Calculated properties

[DFT-r2SCAN] barium palladium phosphide BaPdP [P2_13, no. 198]: lowest plasma frequency of any direction = 1.53 eV, highest plasma frequency of any direction = 1.53 eV, root-mean-square Fermi velocity = 2.72 10⁵ m/s, resistivity times mean free path = 62.5 10⁻¹⁶ Ω m², resistivity times mean free path, along the best axis = 62.5 10⁻¹⁶ Ω m², resistivity times mean free path, along the worst axis = 62.5 10⁻¹⁶ Ω m²
[DFT-r2SCAN] Ac-Ir compound Ac3Ir [P-3m1, no. 164]: lowest plasma frequency of any direction = 2.66 eV, highest plasma frequency of any direction = 2.67 eV, root-mean-square Fermi velocity = 3.50 10⁵ m/s, resistivity times mean free path = 26.3 10⁻¹⁶ Ω m², resistivity times mean free path, along the best axis = 24.7 10⁻¹⁶ Ω m², resistivity times mean free path, along the worst axis = 27.1 10⁻¹⁶ Ω m²
[DFT-r2SCAN] Ca-Hg-Ga compound Ca2HgGa [Fm-3m, no. 225]: lowest plasma frequency of any direction = 6.02 eV, highest plasma frequency of any direction = 6.02 eV, root-mean-square Fermi velocity = 8.36 10⁵ m/s, resistivity times mean free path = 12.2 10⁻¹⁶ Ω m², resistivity times mean free path, along the best axis = 12.2 10⁻¹⁶ Ω m², resistivity times mean free path, along the worst axis = 12.2 10⁻¹⁶ Ω m²
[r²SCAN+rVV10] CaY2Te3 [Immm]: lowest plasma frequency of any direction = 3.64 eV, highest plasma frequency of any direction = 4.72 eV, root-mean-square Fermi velocity = 6.94 10⁵ m/s, resistivity times mean free path = 18.7 10⁻¹⁶ Ω m², resistivity times mean free path, along the best axis = 16.5 10⁻¹⁶ Ω m², resistivity times mean free path, along the worst axis = 24.4 10⁻¹⁶ Ω m²
[DFT-r2SCAN] Pa-Ni-Cu-Al compound Pa14Ni8Cu42Al [P-6, no. 174]: lowest plasma frequency of any direction = 0.87 eV, highest plasma frequency of any direction = 1.00 eV, plasma frequency along a = 0.87 eV, plasma frequency along b = 0.87 eV, plasma frequency along c = 1.00 eV, root-mean-square Fermi velocity = 0.91 10⁵ m/s
[DFT-r2SCAN] Zr-V-Ga compound ZrVGa [Cmcm, no. 63]: lowest plasma frequency of any direction = 2.41 eV, highest plasma frequency of any direction = 2.51 eV, Fermi velocity = 2.20 10⁵ m/s, resistivity times mean free path = 19.7 10⁻¹⁶ Ω m², resistivity times mean free path, along the best axis = 18.7 10⁻¹⁶ Ω m², resistivity times mean free path, along the worst axis = 20.8 10⁻¹⁶ Ω m²
[DFT-r2SCAN] sodium strontium nickel nitride NaSrNi2N2 [P4/mmm, no. 123]: lowest plasma frequency of any direction = 1.23 eV, highest plasma frequency of any direction = 8.30 eV, root-mean-square Fermi velocity = 6.55 10⁵ m/s, resistivity times mean free path = 13.4 10⁻¹⁶ Ω m², resistivity times mean free path, along the best axis = 4.7 10⁻¹⁶ Ω m², resistivity times mean free path, along the worst axis = 211.9 10⁻¹⁶ Ω m²
[DFT-r2SCAN] Hf-Cu-Sn compound HfCuSn [P6_3mc, no. 186]: lowest plasma frequency of any direction = 2.30 eV, highest plasma frequency of any direction = 4.81 eV, root-mean-square Fermi velocity = 4.98 10⁵ m/s, resistivity times mean free path = 23.1 10⁻¹⁶ Ω m², resistivity times mean free path, along the best axis = 12.0 10⁻¹⁶ Ω m², resistivity times mean free path, along the worst axis = 43.1 10⁻¹⁶ Ω m²
[DFT-r2SCAN] yttrium rhodium boride YRh2B2 [I4/mmm, no. 139]: lowest plasma frequency of any direction = 4.52 eV, highest plasma frequency of any direction = 5.98 eV, root-mean-square Fermi velocity = 7.30 10⁵ m/s, resistivity times mean free path = 14.6 10⁻¹⁶ Ω m², resistivity times mean free path, along the best axis = 11.0 10⁻¹⁶ Ω m², resistivity times mean free path, along the worst axis = 17.5 10⁻¹⁶ Ω m²
[DFT-PBEsol] sodium aluminum germanide NaAl5Ge [P4/nmm, no. 129]: lowest plasma frequency of any direction = 1.14 eV, highest plasma frequency of any direction = 7.80 eV, root-mean-square Fermi velocity = 9.68 10⁵ m/s, resistivity times mean free path = 12.3 10⁻¹⁶ Ω m², resistivity times mean free path, along the best axis = 8.3 10⁻¹⁶ Ω m², resistivity times mean free path, along the worst axis = 278.3 10⁻¹⁶ Ω m²
[DFT-PBEsol] antiperovskite Ti3InN: lowest plasma frequency of any direction = 1.55 eV, highest plasma frequency of any direction = 1.55 eV, root-mean-square Fermi velocity = 1.23 10⁵ m/s, resistivity times mean free path = 26.7 10⁻¹⁶ Ω m², resistivity times mean free path, along the best axis = 26.7 10⁻¹⁶ Ω m², resistivity times mean free path, along the worst axis = 26.7 10⁻¹⁶ Ω m²
[DFT-PBE] Ir-Be-Ga compound Ir2BeGa [Fm-3m, no. 225]: lowest plasma frequency of any direction = 7.33 eV, highest plasma frequency of any direction = 7.33 eV, root-mean-square Fermi velocity = 11.29 10⁵ m/s, resistivity times mean free path = 10.4 10⁻¹⁶ Ω m², resistivity times mean free path, along the best axis = 10.4 10⁻¹⁶ Ω m², resistivity times mean free path, along the worst axis = 10.4 10⁻¹⁶ Ω m²
[DFT-r2SCAN] PdH (palladium monohydride) [P3m1, no. 156]: lowest plasma frequency of any direction = 6.43 eV, highest plasma frequency of any direction = 6.66 eV, root-mean-square Fermi velocity = 8.19 10⁵ m/s, resistivity times mean free path = 9.4 10⁻¹⁶ Ω m², resistivity times mean free path, along the best axis = 8.9 10⁻¹⁶ Ω m², resistivity times mean free path, along the worst axis = 10.6 10⁻¹⁶ Ω m²
[r²SCAN+rVV10] NiAs-type titanium(II) sulfide: lowest plasma frequency of any direction = 3.34 eV, highest plasma frequency of any direction = 3.40 eV, root-mean-square Fermi velocity = 2.89 10⁵ m/s, resistivity times mean free path = 15.0 10⁻¹⁶ Ω m², resistivity times mean free path, along the best axis = 14.8 10⁻¹⁶ Ω m², resistivity times mean free path, along the worst axis = 15.0 10⁻¹⁶ Ω m²
[DFT-PBEsol] lithium scandium oxide LiSc3O4 [Pm-3m, no. 221]: lowest plasma frequency of any direction = 5.71 eV, highest plasma frequency of any direction = 5.71 eV, root-mean-square Fermi velocity = 8.00 10⁵ m/s, resistivity times mean free path = 12.0 10⁻¹⁶ Ω m², resistivity times mean free path, along the best axis = 12.0 10⁻¹⁶ Ω m², resistivity times mean free path, along the worst axis = 12.0 10⁻¹⁶ Ω m²
[DFT-r2SCAN] Pt-Cu-Al compound Pt3CuAl8 [I4/mmm, no. 139]: lowest plasma frequency of any direction = 6.92 eV, highest plasma frequency of any direction = 7.08 eV, root-mean-square Fermi velocity = 9.43 10⁵ m/s, resistivity times mean free path = 9.9 10⁻¹⁶ Ω m², resistivity times mean free path, along the best axis = 9.7 10⁻¹⁶ Ω m², resistivity times mean free path, along the worst axis = 10.3 10⁻¹⁶ Ω m²
[DFT-r2SCAN] palladium indium sulfide Pd4In2S [P4/mmm, no. 123]: lowest plasma frequency of any direction = 3.43 eV, highest plasma frequency of any direction = 4.15 eV, root-mean-square Fermi velocity = 6.28 10⁵ m/s, resistivity times mean free path = 21.2 10⁻¹⁶ Ω m², resistivity times mean free path, along the best axis = 19.6 10⁻¹⁶ Ω m², resistivity times mean free path, along the worst axis = 25.4 10⁻¹⁶ Ω m²
[DFT-r2SCAN] Rh-Zn-Al compound Rh3ZnAl2 [P-3m1, no. 164]: lowest plasma frequency of any direction = 4.11 eV, highest plasma frequency of any direction = 5.39 eV, root-mean-square Fermi velocity = 7.94 10⁵ m/s, resistivity times mean free path = 16.9 10⁻¹⁶ Ω m², resistivity times mean free path, along the best axis = 15.2 10⁻¹⁶ Ω m², resistivity times mean free path, along the worst axis = 22.1 10⁻¹⁶ Ω m²
[r²SCAN+rVV10] CaY2SbPo2 [P-3m1, no. 164]: lowest plasma frequency of any direction = 1.56 eV, highest plasma frequency of any direction = 3.52 eV, root-mean-square Fermi velocity = 6.36 10⁵ m/s, resistivity times mean free path = 35.0 10⁻¹⁶ Ω m², resistivity times mean free path, along the best axis = 25.6 10⁻¹⁶ Ω m², resistivity times mean free path, along the worst axis = 129.0 10⁻¹⁶ Ω m²
[DFT-PBE] Ba4Pt5Si3 [R3]: lowest plasma frequency of any direction = 2.26 eV, highest plasma frequency of any direction = 2.40 eV, root-mean-square Fermi velocity = 3.14 10⁵ m/s, resistivity times mean free path = 30.5 10⁻¹⁶ Ω m², resistivity times mean free path, along the best axis = 29.7 10⁻¹⁶ Ω m², resistivity times mean free path, along the worst axis = 31.0 10⁻¹⁶ Ω m²
[DFT-r2SCAN] Ti-Nb-Ga compound Ti2Nb3Ga3 [I4/m, no. 87]: lowest plasma frequency of any direction = 2.37 eV, highest plasma frequency of any direction = 3.54 eV, Fermi velocity = 2.67 10⁵ m/s, resistivity times mean free path = 18.5 10⁻¹⁶ Ω m², resistivity times mean free path, along the best axis = 14.3 10⁻¹⁶ Ω m², resistivity times mean free path, along the worst axis = 21.7 10⁻¹⁶ Ω m²
[r²SCAN+rVV10] Ru-Ga compound RuGa2 [I4/mmm, no. 139]: lowest plasma frequency of any direction = 1.58 eV, highest plasma frequency of any direction = 1.85 eV, root-mean-square Fermi velocity = 3.77 10⁵ m/s, resistivity times mean free path = 80.6 10⁻¹⁶ Ω m², resistivity times mean free path, along the best axis = 68.5 10⁻¹⁶ Ω m², resistivity times mean free path, along the worst axis = 88.3 10⁻¹⁶ Ω m²
[DFT-r2SCAN] gamma′-Fe4N [Pm-3m]: lowest plasma frequency of any direction = 3.20 eV, highest plasma frequency of any direction = 3.20 eV, root-mean-square Fermi velocity = 3.03 10⁵ m/s, resistivity times mean free path = 17.2 10⁻¹⁶ Ω m², resistivity times mean free path, along the best axis = 17.2 10⁻¹⁶ Ω m², resistivity times mean free path, along the worst axis = 17.2 10⁻¹⁶ Ω m²